A surface Ti atom (bonded to 5 O, and to F of the adsorbate; 0.7 Å below the adsorbate-free surface's top heavy atom; one of 2 alike) beside intact adsorbed ClF3 on bare, unpassivated (101) surface of the anatase polymorph of TiO2 (coverage 0.86 per nm²) was studied in PBEsol ΔSCF on r2SCAN+rVV10 geometries (remark: its lab check passed, but had no case like this; its calibration, in a metal, may not carry over; at best metastable, as a reacted form is lower; less sure for a transition metal in a compound), where its binding energy Eb of the titanium 2p3/2 level with respect to the vacuum level of the surface without adsorbates (calibrated to one measured line) equals 462.99 eV.

A surface Si atom (bonded to Si and 2 Ge, and to O of the adsorbate; 0.5 Å below the adsorbate-free surface's top heavy atom) beside intact adsorbed O3 on clean, dimerized Si0.5Ge0.5(100) with p(2x2) dimer buckling (coverage 0.82 per nm²) was studied in PBEsol ΔSCF on r2SCAN+rVV10 geometries (remark: one random arrangement of the alloy; at best metastable, as a reacted form is lower), where its binding energy Eb of the silicon 2p3/2 level with respect to the vacuum level of the surface without adsorbates (calibrated to one measured line) equals 104.63 eV and its XPS chemical shift of Si 2p3/2 from the substrate component equals 0.34 eV.